First-principles data

Ge on Al's site near the interface of amorphous Al2O3 on amorphous InGa3Zn2O8, 0.1 Å into the amorphous InGa3Zn2O8 from interface 1, at a site bonded to 5 O; HISS (remark: one site in one model; shallow levels aren't counted); Fermi-level-independent charge state in the band gap of amorphous InGa₃Zn₂O₈ 1 e